formula; space group; method; result
AuPd5Se8; F-43m; r²SCAN; "states at the Fermi level per eV per atom of its element (Pd 4d) 0.43; states at the Fermi level per eV per atom of its element (Au 5d) 0.24; states at the Fermi level per eV per atom of its element (Se 4p) 0.48"
Al6GaAg12; R-3; r²SCAN; "states at the Fermi level per eV per atom of its element (Ag 4d) 0.054; states at the Fermi level per eV per atom of its element (Ga 4s) 0.16; states at the Fermi level per eV per atom of its element (Ga 4p) 0.58; states at the Fermi level per eV per atom of its element (Al 3p) 0.33"
SnZrSc2C; P4/mmm; r²SCAN; "states at the Fermi level per eV per atom of its element (Sc 3d) 0.71; states at the Fermi level per eV per atom of its element (Zr 4d) 0.93; states at the Fermi level per eV per atom of its element (Sn 5s) 0.002; states at the Fermi level per eV per atom of its element (Sn 5p) 0.021; states at the Fermi level per eV per atom of its element (C 2p) 0.053"
Sn3Rh2Ba3; Cmcm; r²SCAN; "states at the Fermi level per eV per atom of its element (Ba 5d) 0.48; states at the Fermi level per eV per atom of its element (Rh 4d) 0.67; states at the Fermi level per eV per atom of its element (Sn 5s) 0.034; states at the Fermi level per eV per atom of its element (Sn 5p) 0.70"